{"formula": "clean (110) facet of Mo", "case": "reaction MoF6 → MoF4* + F* + F* at a full inhibitor layer of aniline (bound by aniline → C6H6N* + ½ H2; 2.6 per nm²), at a gas pressure of 10 Pa, in a 1.54 nm² simulation cell", "xc": "transition-state theory on r2SCAN+rVV10", "remark": "not checked against measurements; each molecule is taken to wait as the bound ion; the adsorbed precursor is ionized, so this holds only at about one per cell; the inhibitors move aside, over an unknown barrier; with estimated vibrations", "Arrhenius activation energy referenced to the adsorbed state at 400 °C [eV]": 0.85, "log10(A / s⁻¹) for the reaction from the adsorbed state at 400 °C": 12.3, "log10 of the first-order rate constant for reaction of the adsorbed species, in s⁻¹, at 400 °C": 6.0, "log10 of the forward rate per site in s⁻¹ at 400 °C, ignoring the reverse reaction": 4.1}
{"formula": "clean (0001) facet of Ru", "case": "reaction CCTBA → C12H9Co2O6* + H* (by C-H scission; CCTBA = dicobalt hexacarbonyl tert-butylacetylene) at a full inhibitor layer of aniline (bound by aniline → C6H6N* + ½ H2; 1.9 per nm²), less one molecule per cell,, at a gas pressure of 10 Pa, in a 1.57 nm² simulation cell", "xc": "transition-state theory on rev-vdW-DF2//r2SCAN+rVV10", "remark": "not checked against measurements; with estimated vibrations", "Arrhenius activation energy referenced to the adsorbed state at 250 °C [eV]": 0.14, "log10 of the first-order rate constant for reaction of the adsorbed species, in s⁻¹, at 250 °C": 11.7, "base-10 logarithm of the reverse rate coefficient in s⁻¹ at 250 °C": 6.5, "base-10 logarithm of the reactive sticking coefficient, 250 °C": 0.0}
{"formula": "clean (110) facet of W", "case": "reaction [C4H11O3Si]H* + Hf(NMe2)4 → [C4H11O3Si]Hf(NMe2)3* + HNMe2 (Hf(NMe2)4 = tetrakis(dimethylamido)hafnium) at a full inhibitor layer of butyltrihydroxysilane (bound by Si(nBu)(OH)3 → SiC4H11O3* + ½ H2; 5.4 per nm²), at a gas pressure of 10 Pa, in a 1.48 nm² simulation cell", "xc": "transition-state theory on r2SCAN+rVV10", "remark": "not checked against measurements; from a constrained structure, not a true saddle; with estimated vibrations", "Arrhenius activation energy referenced to the adsorbed state at 250 °C [eV]": 3.66, "log10(A / s⁻¹) for the reaction from the adsorbed state at 250 °C": 8.5, "log10 of the first-order rate constant for reaction of the adsorbed species, in s⁻¹, at 250 °C": -26.7, "base-10 logarithm of the reactive sticking coefficient, 250 °C": -41.3}
{"formula": "bare β-Mo2N(001)", "case": "reaction HfCl4 → HfCl3* + Cl*, at a gas pressure of 10 Pa, in a 1.44 nm² simulation cell", "xc": "transition-state theory on rev-vdW-DF2//r2SCAN+rVV10", "remark": "this method missed its lab check on sticking probabilities; its electronic state is in doubt; r2SCAN+rVV10's magnetism here may be an artefact; the slab has a lower form", "Arrhenius activation energy referenced to the adsorbed state at 250 °C [eV]": 0.84, "log10 of the first-order rate constant for reaction of the adsorbed species, in s⁻¹, at 250 °C": 5.3, "log10 of the forward rate per site in s⁻¹ at 250 °C, ignoring the reverse reaction": 4.1}
{"formula": "Ge(100)-(2×1):H with one H per dimer atom", "case": "reaction Ge-H* + RuO4 → Ge-(RuO4·H)*, at a gas pressure of 10 Pa, in a 1.28 nm² simulation cell", "xc": "transition-state theory on optB88-vdW//r2SCAN+rVV10", "remark": "r2SCAN+rVV10 missed its lab check on sticking probabilities; a lower path may exist; an electron probably moves on adsorption; the path was followed in a higher electronic state", "Arrhenius activation energy referenced to the adsorbed state at 250 °C [eV]": 0.13, "log10 of the first-order rate constant for reaction of the adsorbed species, in s⁻¹, at 250 °C": 11.3}
{"formula": "clean (100)-oriented TiN surface", "case": "reaction Ru(acac)2(CO)2 → C12H13O6Ru* + H* (by C-H scission, with the H going to the surface's N; Ru(acac)2(CO)2 = bis(acetylacetonato)dicarbonylruthenium) at a full inhibitor layer of butanethiol (bound by BuSH → C4H9S* + ½ H2; 5.6 per nm²), at a gas pressure of 10 Pa, in a 1.78 nm² simulation cell", "xc": "transition-state theory on rev-vdW-DF2//r2SCAN+rVV10", "remark": "not checked against measurements; from a constrained structure, not a true saddle; the inhibitors move aside, over an unknown barrier; the reference layer relaxed to a lower form; with estimated vibrations", "Arrhenius activation energy referenced to the adsorbed state at 250 °C [eV]": 5.36, "log10 of the first-order rate constant for reaction of the adsorbed species, in s⁻¹, at 250 °C": -42.0, "base-10 logarithm of the reactive sticking coefficient, 250 °C": -57.9}
{"formula": "amorphous Ta2O5 with 4.7 OH per nm²", "case": "reaction O-H* + MoCl5 → O-MoCl4* + HCl at a full inhibitor layer of trimethoxy(propyl)silane (bound by Si(nPr)(OMe)3 + H* → SiC5H13O2* + CH4O; 1.6 per nm²), less one molecule per cell,, 1.27 nm² cell, gas at 10 Pa", "xc": "transition-state theory on rev-vdW-DF2//r2SCAN+rVV10", "remark": "not checked against measurements; one patch of a glass that a learned potential made; the slab has a lower form; with estimated vibrations", "Arrhenius activation energy referenced to the adsorbed state at 400 °C [eV]": 0.46, "log10 of the first-order rate constant for reaction of the adsorbed species, in s⁻¹, at 400 °C": 9.7, "base-10 logarithm of the reverse rate coefficient in s⁻¹ at 400 °C": 9.2, "base-10 logarithm of the reactive sticking coefficient, 400 °C": 0.0}
{"formula": "wurtzite CoO(0001) with 5.7 bridging OH per nm² (a model of cobalt's native oxide)", "case": "reaction O-H* + Ru(tmm)(CO)3 → O-Ru(CO)3(tmm·H)* (Ru(tmm)(CO)3 = tricarbonyl(trimethylenemethane)ruthenium) at a full inhibitor layer of butylphosphonic acid (bound by BuPO3H2 → PC4H10O3* + H*; 2.8 per nm²), 1.40 nm² cell, gas at 10 Pa", "xc": "transition-state theory on r2SCAN+rVV10", "remark": "not checked against measurements; a higher saddle may lie on the way; a surface atom is drawn up, over an unknown barrier; an unconfirmed saddle; other bonds change too; the true top may be higher; with estimated vibrations", "Arrhenius activation energy referenced to the adsorbed state at 250 °C [eV]": 0.98, "log10(A / s⁻¹) for the reaction from the adsorbed state at 250 °C": 12.9, "log10 of the first-order rate constant for reaction of the adsorbed species, in s⁻¹, at 250 °C": 3.5, "log10 of the forward rate per site in s⁻¹ at 250 °C, ignoring the reverse reaction": -5.0}
{"formula": "a-Si₃N₄ surface bearing 4.3 NH₂ groups and 4.3 NH groups per nm²", "case": "reaction N-H* + HfCl4 → N-HfCl3* + HCl at a full inhibitor layer of pinacolborane (bound by HBpin + H* → BC6H12O2* + H2; 1.7 per nm²), less one molecule per cell,, at a gas pressure of 10 Pa, in a 1.16 nm² simulation cell", "xc": "transition-state theory on HSE06-D3(BJ)//r2SCAN+rVV10", "remark": "not checked against measurements; its edge-sharing tetrahedra may be unusually reactive; one patch of a glass that a learned potential made; the slab has a lower form; with estimated vibrations", "Arrhenius activation energy referenced to the adsorbed state at 250 °C [eV]": 0.87, "log10 of the first-order rate constant for reaction of the adsorbed species, in s⁻¹, at 250 °C": 4.8, "base-10 logarithm of the reverse rate coefficient in s⁻¹ at 250 °C": 11.0, "activation energy from the local Arrhenius slope for gaseous product desorption at 250 °C [eV]": 0.53, "log10(k_des/s⁻¹) of the gaseous product at 250 °C": 10.7, "base-10 logarithm of the reactive sticking coefficient, 250 °C": 0.0}
{"formula": "clean (110) facet of Cu", "case": "reaction Ru(tmm)(CO)3 → Ru(tmm)(CO)2* + CO* (Ru(tmm)(CO)3 = tricarbonyl(trimethylenemethane)ruthenium) at a full inhibitor layer of aniline (bound by aniline → C6H6N* + ½ H2; 3.7 per nm²), less one molecule per cell,, at a gas pressure of 10 Pa, in a 1.08 nm² simulation cell", "xc": "transition-state theory on optB88-vdW//r2SCAN+rVV10", "remark": "not checked against measurements; the inhibitors move aside, over an unknown barrier; the top may be a constrained point on the way into the layer; with estimated vibrations", "Arrhenius activation energy referenced to the adsorbed state at 250 °C [eV]": 0.89, "log10 of the first-order rate constant for reaction of the adsorbed species, in s⁻¹, at 250 °C": 3.9, "base-10 logarithm of the reverse rate coefficient in s⁻¹ at 250 °C": 8.4, "log10 of the forward rate per site in s⁻¹ at 250 °C, ignoring the reverse reaction": -2.3}
{"formula": "hydroxylated wurtzite ZnO(0001), with 5.6 bridging OH per nm²", "case": "reaction O-[C3H9Si]* + MoCl5 → O-MoCl4* + [C3H9Si]Cl at a full inhibitor layer of (dimethylamino)trimethylsilane (bound by SiMe3(NMe2) + H* → SiC3H9* + C2H7N; 2.8 per nm²), 1.44 nm² cell, gas at 10 Pa", "xc": "transition-state theory on r2SCAN+rVV10", "remark": "not checked against measurements; a surface atom is drawn up, over an unknown barrier; from a constrained structure, not a true saddle; may be too low, as electrons probably enter the slab's coarsely sampled conduction band; other bonds change too; the polar slab has an unscreened field; the top may be a constrained point on the way into the layer; with estimated vibrations", "Arrhenius activation energy referenced to the adsorbed state at 400 °C [eV]": 1.20, "log10(A / s⁻¹) for the reaction from the adsorbed state at 400 °C": 11.4, "log10 of the first-order rate constant for reaction of the adsorbed species, in s⁻¹, at 400 °C": 2.3, "base-10 logarithm of the reverse rate coefficient in s⁻¹ at 400 °C": -8.9, "base-10 logarithm of the reactive sticking coefficient, 400 °C": -11.7}
{"formula": "amorphous SiO2 with 4.1 OH per nm²", "case": "reaction O-H* + MoO2Cl2 → O-MoO2Cl* + HCl at a full inhibitor layer of (dimethylamino)dimethyl(3,3,3-trifluoropropyl)silane (bound by SiMe2(C2H4CF3)(NMe2) + H* → SiC5H10F3* + C2H7N; 2.1 per nm²), less one molecule per cell,, 1.45 nm² cell, gas at 10 Pa", "xc": "transition-state theory on optB88-vdW//r2SCAN+rVV10", "remark": "not checked against measurements; one patch of a glass that a learned potential made; the slab has a lower form; with estimated vibrations", "Arrhenius activation energy referenced to the adsorbed state at 400 °C [eV]": 0.90, "log10 of the first-order rate constant for reaction of the adsorbed species, in s⁻¹, at 400 °C": 6.5, "base-10 logarithm of the reverse rate coefficient in s⁻¹ at 400 °C": 10.8, "base-10 logarithm of the reactive sticking coefficient, 400 °C": -5.9}
{"formula": "Si₀.₅Ge₀.₅(100) with Si–Ge dimers each carrying OH on the Si and H on the Ge, the OH alternating sides along the row", "case": "reaction Ge-H* + Ru(EtCp)2 → Ge-Ru(EtCp)* + EtCpH (Ru(EtCp)2 = bis(ethylcyclopentadienyl)ruthenium) at a full inhibitor layer of (dimethylamino)trimethylsilane (bound by SiMe3(NMe2) + H* → SiC3H9* + C2H7N; 3.3 per nm²), at a gas pressure of 10 Pa, in a 1.22 nm² simulation cell", "xc": "transition-state theory on ωB97M-V//r2SCAN+rVV10", "remark": "not checked against measurements; a structure isn't fully relaxed; from a constrained structure, not a true saddle; one random arrangement of the alloy; with estimated vibrations", "Arrhenius activation energy referenced to the adsorbed state at 250 °C [eV]": 6.71, "log10 of the first-order rate constant for reaction of the adsorbed species, in s⁻¹, at 250 °C": -51.2, "base-10 logarithm of the reactive sticking coefficient, 250 °C": -64.3}
{"formula": "chlorinated m-HfO₂(1̄11) (2.3 terminal Cl/nm², 6.9 bridging Cl/nm²)", "case": "reaction Ru(tmm)(CO)3 → Ru(tmm)(CO)2* + CO (Ru(tmm)(CO)3 = tricarbonyl(trimethylenemethane)ruthenium), at a gas pressure of 10 Pa, in a 1.31 nm² simulation cell", "xc": "transition-state theory on r2SCAN+rVV10", "remark": "this method missed its lab check on sticking probabilities; includes the strain of a crowded layer", "Arrhenius activation energy referenced to the adsorbed state at 250 °C [eV]": 1.88, "log10(A / s⁻¹) for the reaction from the adsorbed state at 250 °C": 14.1, "log10 of the first-order rate constant for reaction of the adsorbed species, in s⁻¹, at 250 °C": -4.0, "base-10 logarithm of the reverse rate coefficient in s⁻¹ at 250 °C": 7.8, "base-10 logarithm of the reactive sticking coefficient, 250 °C": -17.1}
{"formula": "bare (010) surface plane of NiSi (Pnma indexing, shortest cell edge along b)", "case": "reaction HfCp(NMe2)3 → C11H22HfN3* + H* (by C-H scission; HfCp(NMe2)3 = (cyclopentadienyl)tris(dimethylamido)hafnium), at a gas pressure of 10 Pa, in a 1.13 nm² simulation cell", "xc": "transition-state theory on rev-vdW-DF2//r2SCAN+rVV10", "remark": "this method missed its lab check on sticking probabilities; crowded by its periodic images; the slab has a lower form", "Arrhenius activation energy referenced to the adsorbed state at 250 °C [eV]": 1.12, "log10 of the first-order rate constant for reaction of the adsorbed species, in s⁻¹, at 250 °C": 0.2, "base-10 logarithm of the reverse rate coefficient in s⁻¹ at 250 °C": 8.8, "base-10 logarithm of the reactive sticking coefficient, 250 °C": -5.3}
{"formula": "bare cubic TaN(100), distorted", "case": "reaction Ta(NMe2)5 → Ta(NMe2)4* + NMe2* (Ta(NMe2)5 = pentakis(dimethylamido)tantalum) at a full inhibitor layer of bis(dimethylamino)dimethylsilane (bound by SiMe2(NMe2)2 → SiC4H12N* + C2H6N*; 1.3 per nm²), less one molecule per cell,, at a gas pressure of 10 Pa, in a 1.54 nm² simulation cell", "xc": "transition-state theory on optB88-vdW//r2SCAN+rVV10", "remark": "not checked against measurements; from a constrained structure, not a true saddle; its electronic state is in doubt; the ideal slab's distortion is peculiar to this cell; with estimated vibrations", "Arrhenius activation energy referenced to the adsorbed state at 250 °C [eV]": 0.13, "log10 of the first-order rate constant for reaction of the adsorbed species, in s⁻¹, at 250 °C": 11.9, "base-10 logarithm of the reverse rate coefficient in s⁻¹ at 250 °C": 11.3, "log10 of the forward rate per site in s⁻¹ at 250 °C, ignoring the reverse reaction": 4.1}
{"formula": "hydroxylated ZrO₂(1̄11) in the monoclinic phase, with 4.5 bridging OH/nm²", "case": "reaction O-H* + MoO2(acac)2 → O-MoO2(acac)* + Hacac (MoO2(acac)2 = bis(acetylacetonato)dioxomolybdenum), at a gas pressure of 10 Pa, in a 1.33 nm² simulation cell", "xc": "transition-state theory on ωB97M-V//r2SCAN+rVV10", "remark": "r2SCAN+rVV10 missed its lab check on sticking probabilities; includes a rearrangement of the surface; with estimated vibrations", "Arrhenius activation energy referenced to the adsorbed state at 250 °C [eV]": 0.95, "log10 of the first-order rate constant for reaction of the adsorbed species, in s⁻¹, at 250 °C": 5.2}
{"formula": "clean (111) facet of Ir", "case": "reaction Ru(EtCp)2 → C14H17Ru* + H* (by C-H scission; Ru(EtCp)2 = bis(ethylcyclopentadienyl)ruthenium) at a full inhibitor layer of (dimethylamino)trimethylsilane (bound by SiMe3(NMe2) → SiC5H14N* + ½ H2; 1.9 per nm²), at a gas pressure of 10 Pa, in a 1.59 nm² simulation cell", "xc": "transition-state theory on rev-vdW-DF2//r2SCAN+rVV10", "remark": "not checked against measurements; with estimated vibrations", "Arrhenius activation energy referenced to the adsorbed state at 250 °C [eV]": 1.33, "log10 of the first-order rate constant for reaction of the adsorbed species, in s⁻¹, at 250 °C": -0.8, "base-10 logarithm of the reverse rate coefficient in s⁻¹ at 250 °C": 6.9, "base-10 logarithm of the reactive sticking coefficient, 250 °C": -12.8}
{"formula": "clean (110)-oriented NiAl surface", "case": "reaction Ru(EtCp)2 → C14H17Ru* + H* (by C-H scission; Ru(EtCp)2 = bis(ethylcyclopentadienyl)ruthenium) at a full inhibitor layer of aniline (bound by aniline → C6H6N* + ½ H2; 4.3 per nm²), at a gas pressure of 10 Pa, in a 0.92 nm² simulation cell", "xc": "transition-state theory on rev-vdW-DF2//r2SCAN+rVV10", "remark": "not checked against measurements; from a constrained structure, not a true saddle; with estimated vibrations", "Arrhenius activation energy referenced to the adsorbed state at 250 °C [eV]": 3.84, "log10 of the first-order rate constant for reaction of the adsorbed species, in s⁻¹, at 250 °C": -23.0, "base-10 logarithm of the reactive sticking coefficient, 250 °C": -35.7}
{"formula": "native oxide of molybdenum, modeled as amorphous MoO₃ with 4.1 OH per nm²", "case": "reaction Ru(EtCp)2 → C14H17Ru* + H* (by C-H scission; Ru(EtCp)2 = bis(ethylcyclopentadienyl)ruthenium) at a full inhibitor layer of acetic acid (bound by AcOH + OH* → C2H3O2* + H2O; 4.1 per nm²), at a gas pressure of 10 Pa, in a 1.46 nm² simulation cell", "xc": "transition-state theory on rev-vdW-DF2//r2SCAN+rVV10", "remark": "not checked against measurements; a structure isn't fully relaxed; its electronic state is in doubt; one patch of a glass that a learned potential made; other bonds change too; the reference layer relaxed to a lower form; with estimated vibrations", "Arrhenius activation energy referenced to the adsorbed state at 250 °C [eV]": 0.78, "log10 of the first-order rate constant for reaction of the adsorbed species, in s⁻¹, at 250 °C": 4.8, "log10 of the forward rate per site in s⁻¹ at 250 °C, ignoring the reverse reaction": -4.4}
{"formula": "clean tetragonal W₂N(001) with a β-Mo₂N-type structure", "case": "reaction MoO2Cl2 → MoO2Cl* + Cl* at a full inhibitor layer of (dimethylamino)trimethylsilane (bound by SiMe3(NMe2) → SiC5H14N* + ½ H2; 2.0 per nm²), at a gas pressure of 10 Pa, in a 1.46 nm² simulation cell", "xc": "transition-state theory on rev-vdW-DF2//r2SCAN+rVV10", "remark": "not checked against measurements; from a constrained structure, not a true saddle; its electronic state is in doubt; the slab has a lower form; with estimated vibrations", "Arrhenius activation energy referenced to the adsorbed state at 400 °C [eV]": 1.18, "log10 of the first-order rate constant for reaction of the adsorbed species, in s⁻¹, at 400 °C": 4.4, "base-10 logarithm of the reverse rate coefficient in s⁻¹ at 400 °C": 5.3, "log10 of the forward rate per site in s⁻¹ at 400 °C, ignoring the reverse reaction": 3.9}
{"formula": "Si(100)-(2×1), with one H on each dimer atom", "case": "reaction C4H10O3P* + H2O → BuPO3H2 + OH* at a full inhibitor layer of butylphosphonic acid (bound by BuPO3H2 + H* → PC4H10O3* + H2; 5.1 per nm²), 1.18 nm² cell, gas at 10 Pa", "xc": "transition-state theory on rev-vdW-DF2//r2SCAN+rVV10", "remark": "r2SCAN+rVV10 missed its lab check on layers' densities and losses", "Arrhenius activation energy referenced to the adsorbed state at 250 °C [eV]": 0.87, "log10 of the first-order rate constant for reaction of the adsorbed species, in s⁻¹, at 250 °C": 3.5, "base-10 logarithm of the reverse rate coefficient in s⁻¹ at 250 °C": 0.5, "activation energy from the local Arrhenius slope for gaseous product desorption at 250 °C [eV]": 1.13, "log10(k_des/s⁻¹) of the gaseous product at 250 °C": 9.9, "base-10 logarithm of the reactive sticking coefficient, 250 °C": -10.1}
{"formula": "clean (111) facet of Pt", "case": "reaction C2H3O2* + H2 → AcOH + H* at a full inhibitor layer of acetic acid (bound by AcOH → C2H3O2* + ½ H2; 7.2 per nm²), at a gas pressure of 10 Pa, in a 1.67 nm² simulation cell", "xc": "transition-state theory on r2SCAN+rVV10", "remark": "this method missed its lab check on layers' densities and losses; a bond of the adsorbed molecule is much longer than in the gas", "Arrhenius activation energy referenced to the adsorbed state at 250 °C [eV]": 0.21, "log10(A / s⁻¹) for the reaction from the adsorbed state at 250 °C": 13.4, "log10 of the first-order rate constant for reaction of the adsorbed species, in s⁻¹, at 250 °C": 11.3}
{"formula": "amorphous-like RuO₂ layer on Ru(0001) with 3.8 surface OH per nm² (modelling Ru's native oxide)", "case": "reaction C3H9OSi* + H2O → C3H10OSi + OH* at a full inhibitor layer of (dimethylamino)trimethylsilane (bound by SiMe3(NMe2) + H* → SiC3H9* + C2H7N; 2.5 per nm²), at a gas pressure of 10 Pa, in a 1.57 nm² simulation cell", "xc": "transition-state theory on r2SCAN+rVV10", "remark": "this method missed its lab check on layers' densities and losses; a higher saddle may lie on the way; one patch of a glass that a learned potential made", "Arrhenius activation energy referenced to the adsorbed state at 250 °C [eV]": 1.14, "log10(A / s⁻¹) for the reaction from the adsorbed state at 250 °C": 12.9, "log10 of the first-order rate constant for reaction of the adsorbed species, in s⁻¹, at 250 °C": 1.9, "base-10 logarithm of the reactive sticking coefficient, 250 °C": -6.9}